crystal, system, method, remark, result
amorphous SiO2 with 4.1 Si-CH3 per nm², "F atom (in C4F5; bonded to C; F-C 1.36 Å; one of 4 alike) of reacted hexafluorobutadiene (split into C5H3F5 (with CH3 from the slab, with no bond to the surface) and F (on Si)), coverage 0.69 per nm²", PBEsol ΔSCF on r2SCAN+rVV10 geometries, "not checked against measurements; one small patch, and a learned potential made the glass; other products may be lower", "ΔBE F 1s vs. gaseous C4F6 reference (F bonded to C, r(F–C) 1.31 Å) -2.62 eV"
amorphous HfO2 with 6.7 F per nm², "F atom (bonded to W, and to Hf of the surface; one of 3 alike) of intact adsorbed WF6, coverage 0.84 per nm²", HSE06 ΔSCF on r2SCAN+rVV10 geometries, "not checked against measurements; one small patch, and a learned potential made the glass; the surface is metastable, as it has a lower form; a bond of the surface opens", F 1s XPS chemical shift referenced to the F atom bonded to W in the free WF6 molecule -2.57 eV
gallium mononitride, "F-In pair (FN–InGa), charge +2, atom: F with 3 Ga at 2.17 to 2.26 Å and 1 In at 2.27 Å, part of the defect", PBEsol ΔSCF on r2SCAN geometries, "such values missed their lab check, which had only other elements", F 1s core-level binding energy shift relative to substitutional F on the N site in charge state +2 0.13 eV
Co(0001) (clean surface), "F atom (bonded to 3 Co of the surface; one of 2 alike) of reacted SF4 (split into F2S (on Co) and 2 × F (on Co)), coverage 1.19 × 10¹⁴ cm⁻²", PBEsol ΔSCF on r2SCAN+rVV10 geometries, not checked against measurements; other products may be lower, "ΔEB(F 1s) + Φ(adsorbate-free surface), relative to the average over 4 F bonded to S in gaseous SF4 -4.94 eV"
zircon-type ZrSiO4, "F-vacancy pair (FO–VZr), charge -3, atom: F with 1 Si at 1.62 Å and 1 Zr at 2.42 Å, part of the defect", r2SCAN ΔSCF, "such values missed their lab check, which had only other elements", "F 1s core-level binding energy shift relative to substitutional F on the O site in charge state +1 -2.08 eV; initial-state component of the F 1s XPS chemical shift, referenced to fluorine substituting for oxygen in the +1 charge state -2.18 eV; final-state screening term in ΔEB(F 1s) relative to F_O(q = +1) 0.10 eV"
clean β-Si3N4(0001) slab, "F atom (bonded to Si; the higher in binding energy of 2 such) of intact adsorbed SiF4, coverage 0.67 × 10¹⁴ cm⁻²", PBEsol ΔSCF on r2SCAN+rVV10 geometries, "not checked against measurements; the surface is metastable, as it has a lower form; partly dissociated, with a bond stretched by over 18%; at best metastable, as a reacted form is lower", F 1s XPS chemical shift referenced to the F atom bonded to Si in the free SiF4 molecule -1.26 eV
gaseous sulfur tetrafluoride (SF4), "F atom (bonded to S; F-S 1.56 Å; one of 2 alike), isolated molecule", all-electron r2SCAN ΔSCF on r2SCAN+rVV10 geometries, -, F 1s XPS chemical shift referenced to the F atom bonded to H in the free HF molecule 0.78 eV
cubic yttrium sesquioxide, "F-Si pair (FO–SiY), charge +2, on the Y site with 6 O at 2.25 to 2.33 Å, atom: F with 3 Y at 2.25 to 2.30 Å and 3 O at 2.75 to 2.81 Å, part of the defect", PBEsol ΔSCF on r2SCAN geometries, "such values missed their lab check, which had only other elements", F 1s core-level binding energy shift relative to substitutional F on the O site in charge state +1 -0.23 eV